PBEsol run on niobium monoxide (space group Pm-3m, cubic), Li on the Nb site (LiNb), dopant: Li, 16.7% finished: density of states within about 0.4 eV of the Fermi energy = 0.399 states/eV per atom